Computed values

a mean-field microkinetic model on rev-vdW-DF2 (worse than guessing on published processes) run on thermal ALD of PtSi on Si-terminated PtSi(011) (b < a < c setting) using Pt(CH2CHCH2)2 followed by Si3H8, doses: 10 Pa for 2 s then 100 Pa for 10 s, with 5 s purges (remark: this model missed its lab check; growth from the precursor alone may be false; the model has no sink for the precursor's carbon, so any that stays limits growth; saturation is unsure, as dense layers rebuild the surface; no growth of PtSi; that may be false, as this functional puts deposition too far uphill; a gap in growth may be false, as a full layer can jam in the model) finished: net growth per cycle (GPC) of Pt at 200 °C = 0.014 atoms/nm², net growth per cycle (GPC) of Si at 200 °C = 0.014 atoms/nm²
a mean-field microkinetic model on RPBE//rev-vdW-DF2 (worse than guessing on published processes) run on thermal ALD of Pt on Pt(111) from Pt(CH3)2(cod), then O2, then CH3OH, doses: 10 Pa for 2 s then 100 Pa for 10 s then 100 Pa for 10 s, with 5 s purges, cod: 1,5-cyclooctadiene (remark: this model missed its lab check; depends on steps whose barriers are unknown; the precursor already loosens a ligand as it lands; the model has no sink for the precursor's carbon, so any that stays limits growth; no growth of Pt; that may be false, as this functional puts deposition too far uphill) finished: net growth per cycle (GPC) of Pt at 100 °C = 0.00 atoms/nm², net growth per cycle (GPC) of Pt at 200 °C = 0.00 atoms/nm²